DFT results

Ti4PtNiAl6 in No. 44 was studied in r²SCAN, where its mean density of states in a window of roughly ±0.4 eV centred on EF equals 0.658 states/eV per atom.

Within r²SCAN, La12PdAuIn4 in No. 189 is found to have a mean density of states in a window of roughly ±0.4 eV centred on EF of 1.177 states/eV per atom.

Fe3Pt2Pd in P4/mmm (spins 120° spiral) was studied in WC, where its mean density of states in a window of roughly ±0.4 eV centred on EF equals 1.357 states/eV per atom, its largest local spin magnetic moment μ_spin equals 2.836 μ_B and its energy relative to the FM-initialized state equals 196.8 meV per Fe atom.

Ta4NbV3Fe4 in No. 10 was studied in OFR2, where its mean density of states in a window of roughly ±0.4 eV centred on EF equals 1.136 states/eV per atom.

Within vdW-DF3-opt2, Pb3ZnHg2Te6 in No. 65 is found to have a mean density of states in a window of roughly ±0.4 eV centred on EF of 0.358 states/eV per atom.

Hf2RuAl3 in No. 194 (+1.2% axial strain in the [11-20] direction) was studied in DFT-LDA, where its mean density of states in a window of roughly ±0.4 eV centred on EF equals 0.784 states/eV per atom.

Al3B5N5As3 in No. 156 was studied in r2SCAN+rVV10, where its mean density of states in a window of roughly ±0.4 eV centred on EF equals 0.271 states/eV per atom.

Sn3Ti3C4Ge2 in No. 156 (under 1 GPa) was studied in GGA-PBEsol, where its mean density of states in a window of roughly ±0.4 eV centred on EF equals 0.499 states/eV per atom.

Ti3Co3RhAl in No. 20 was studied in GGA-PBEsol, where its mean density of states in a window of roughly ±0.4 eV centred on EF equals 0.935 states/eV per atom, its spin polarisation near the Fermi level equals 15.96 % and its largest local spin magnetic moment μ_spin equals 0.818 μ_B.

Experimentally, Sr2LaFe3O9 (phase not stated) has an ordered moment of 2.8 μB (for Fe, Fe5+ site, charge-ordered state, approximate, neutron diffraction). Within r²SCAN, Sr2LaFe3O9 in P-3m1 is found to have a mean density of states in a window of roughly ±0.4 eV centred on EF of 0.222 states/eV per atom, a spin polarisation near the Fermi level of -10.23 % and a largest local spin magnetic moment μ_spin of 3.495 μ_B.

W3MoCu2Al10 in No. 123 (+1% biaxial strain parallel to (001)) was studied in TM (remark: doubtful: the average over energy may be far from the value at the Fermi level itself, and can even change the other way), where its mean density of states in a window of roughly ±0.4 eV centred on EF equals 0.169 states/eV per atom.

Y8C2BiPb3 in Amm2 (+0.8% biaxial strain in the (001) plane) was studied in GGA-PBEsol, where its mean density of states in a window of roughly ±0.4 eV centred on EF equals 0.448 states/eV per atom, its ΔE vs. the undeformed cell equals 1.651 meV atom⁻¹ and its mean in-plane normal stress in the tension-positive convention equals 1.281 GPa.

Within OFR2, TaTi3Se6Te2 in P-6m2 is found to have a mean density of states in a window of roughly ±0.4 eV centred on EF of 0.648 states/eV per atom.

Si3GeSn2 in No. 156 (-3% biaxial (0001) strain at constant perpendicular cell length) was studied in vdW-DF-cx, where its mean density of states in a window of roughly ±0.4 eV centred on EF equals 0.174 states/eV per atom.

Within GGA-PBEsol, Ga4NbSe8 in No. 12 is found to have a mean density of states in a window of roughly ±0.4 eV centred on EF of 0.226 states/eV per atom.

Al2BN2As in No. 156 (in the Al2BN2P lattice) was studied in HSE, where its mean density of states in a window of roughly ±0.4 eV centred on EF equals 0.110 states/eV per atom.